First-principles data

amorphous In-Zn oxide (In:Zn = 5:1), O atom (bonded to 4 In; 2.88 Å from the defect) at an O vacancy holding two H (charge 0; as two H on metals; the missing O was bonded to 3 In; nearest metals In at 2.0 Å, In at 2.1 Å, In at 2.2 Å, In at 3.3 Å and Zn at 3.3 Å) by LAK on r2SCAN geometries (remark: such values missed their lab check; a learned potential made the glass) => quadrupole coupling C_Q of ¹⁷O -3.09 MHz
a-In-Ga-O (cation ratio In:Ga = 1:1), O atom (neighbours Ga at 1.91 Å (which has 4 O), Ga at 1.95 Å (4 O), Ga at 2.05 Å (5 O), Ga at 2.23 Å (5 O); 2.84 Å from the defect) at an O vacancy with one H 2.1 Å away (charge -1; as H on metal; the missing O was bonded to 3 Ga; the metals nearest to the vacant site are Ga at 1.7 Å, In at 1.7 Å, Ga at 2.7 Å, Ga at 3.3 Å and Ga at 3.4 Å) by HSE06 on r2SCAN geometries (remark: such values missed their lab check; a learned potential made the glass; metals trap two of the electrons, and in HSE06 such forms are almost never as stable as charge +1; includes a lasting rearrangement of the glass) => quadrupole coupling C_Q of ¹⁷O 3.56 MHz, field-gradient asymmetry η 0.66
amorphous indium gallium zinc oxide with an atomic ratio of In:Ga:Zn = 2:3:1, O atom (bonded to 1 In and 2 Ga; 3.11 Å from the defect) at an O vacancy (charge 0; the missing O was bonded to 2 In and 2 Ga; nearest metals Ga at 1.7 Å, In at 1.9 Å, Ga at 2.6 Å, In at 2.7 Å and Ga at 3.6 Å) by HSE06 on r2SCAN geometries (remark: such values missed their lab check; a learned potential made the glass) => quadrupole coupling C_Q of ¹⁷O 6.34 MHz
amorphous In-Ga-Zn oxide (In:Ga:Zn = 1:3:6), O atom (bonded to 1 In, 1 Ga and 2 Zn; 2.67 Å from the defect) at an O vacancy (charge 0; the missing O was bonded to 1 In, 1 Ga and 2 Zn; nearest metals In at 1.6 Å, Ga at 1.9 Å, Zn at 2.1 Å, Zn at 2.1 Å and Zn at 3.5 Å) by LAK on r2SCAN geometries (remark: such values missed their lab check; a learned potential made the glass) => quadrupole coupling C_Q of ¹⁷O -1.92 MHz